At the PBEsol level, randomly distributed substitutional Pd on Ni sites in NiAl (Pm-3m) (25.0 defects per 100 lattice sites, i.e. 50% of the Ni sublattice) shows a smallest nearest-neighbour separation between nickel atoms of 2.84 Å, a closest Ni···Pd contact of 2.85 Å, a closest Ni···Al contact of 2.42 Å, a smallest nearest-neighbour separation between palladium atoms of 2.87 Å, a closest Pd···Al contact of 2.51 Å and a smallest nearest-neighbour separation between aluminum atoms of 2.68 Å.